Computed values

Q: What does r2SCAN meta-GGA give for YTa$_2$N$_4$ (space group Pnma) (slab: large) (remark: −0.45 eV on another face)?
A: The H adsorption energy (r2SCAN) is -1.32 eV.

Task: estimate the r2SCAN meta-GGA result for the VRhAs(210) surface (space group Pnma).
Answer: H adsorption energy (r2SCAN) -0.748 eV

Q: What does r2SCAN meta-GGA give for the FeB-type HfSi(001) surface (slab: large)?
A: The H adsorption energy (r2SCAN) is -0.18 eV.

Q: What does r2SCAN meta-GGA give for the (111) surface of Rh (space group Fm-3m)?
A: The H adsorption energy (r2SCAN) is -0.60 eV, the S adsorption energy (r2SCAN) is -2.39 eV and the hydrogen adsorption energy minus sulfur adsorption energy with the r2SCAN meta-GGA functional is 1.79 eV.

Q: What does r2SCAN meta-GGA give for the CsCl-type ZrRh(110) surface?
A: The H adsorption energy (r2SCAN) is -0.71 eV, the S adsorption energy (r2SCAN) is -3.204 eV and the hydrogen adsorption energy minus sulfur adsorption energy with the r2SCAN meta-GGA functional is 2.49 eV.

Q: What does r2SCAN meta-GGA give for the (110) surface of HfCu2 (space group I4/mmm)?
A: The H adsorption energy (r2SCAN) is -0.51 eV.

Q: What does r2SCAN meta-GGA give for the (110) surface of YAg4Al2 (space group I4/mmm)?
A: The H adsorption energy (r2SCAN) is -0.368 eV, the E$_{ads}$ of CO (r2SCAN) is -1.25 eV and the atomic hydrogen adsorption energy minus CO adsorption energy from the r²SCAN meta-GGA is 0.89 eV.

Q: What does r2SCAN meta-GGA give for the NbGeAs(001) surface (space group P4/nmm)?
A: The H adsorption energy (r2SCAN) is -0.091 eV.

Task: estimate the r2SCAN meta-GGA result for the L11 PtCu(01$\bar{1}$2) surface (space group R$\bar{3}$m).
Answer: H adsorption energy (r2SCAN) -0.697 eV

Task: estimate the r2SCAN meta-GGA result for Rh$_3$Cu$_2$Sb (space group P$\bar{3}$m1).
Answer: H adsorption energy (r2SCAN) -0.79 eV

Q: What does r2SCAN meta-GGA give for the Zr$_2$CuSb$_3$(001) surface (space group P$\bar{4}$m2) (slab: large)?
A: The H adsorption energy (r2SCAN) is -0.28 eV.

Task: estimate the r2SCAN meta-GGA result for NbWB (space group Cmcm).
Answer: H adsorption energy (r2SCAN) -1.10 eV, E$_{ads}$ of OH (r2SCAN) -1.723 eV and atomic hydrogen adsorption energy minus OH adsorption energy from the r²SCAN meta-GGA 0.62 eV